rSCAN predicts that NbCoSi [F-43m] has a cell volume per atom of 15 A^3/atom.

r²SCAN predicts that AuPt3 [P-6m2, No. 187] has a cell volume per atom of 16 A^3/atom.